Computed values

compound, case, method, remark, result
amorphous HfO₂ at 6.7 OH per nm² with surface O-WF₅* formed via O-H* + WF₆ → O-WF₅* + HF, "reaction WF5* + H2 → WHF4* + HF, lateral cell area 1.19 nm², under 10 Pa of gas", transition-state theory on rev-vdW-DF2//r2SCAN+rVV10, not checked against measurements; one patch of a glass that a learned potential made; the precursor's own reaction is doubtful, "Arrhenius activation energy of the reaction from the adsorbed state at 250 °C 1.61 eV; log10(k/s⁻¹) from the adsorbed state at 250 °C -5.0; log10 of the reverse rate constant in s⁻¹ at 250 °C 3.6; E_a,des of the gaseous product at 250 °C (Arrhenius) 0.28 eV; log10(k_des/s⁻¹) of the gaseous product at 250 °C 12.8; log10 γ (γ = reaction probability per collision) at 250 °C -18.5"
clean (100)-oriented TiN surface, "tricarbonyl(trimethylenemethane)ruthenium adsorbed on a full inhibitor layer of phenylphosphonic acid (bound by PhPO3H2 → PC6H6O3* + ½ H2; 4.5 per nm²), less one molecule per cell,, in-plane cell area 1.78 nm²", r2SCAN+rVV10, -, nearest-neighbor distance from the molecule's C to inhibitor H 2.61 Å; height of the precursor Ru atom above the topmost heavy atom of the undisturbed layer 1.8 Å; net Bader charge of the adsorbed molecule -0.02 e